Simulation summary

compound & space group & method & remark & mixing energy relative to TiC and NbC in the Fm-3m structure [meV per atom] \\
\hline
TiNb3C4 & Pm-3m, #221 & PBE & doubtful: it includes the strain energy of another functional's geometry & -31.40 \\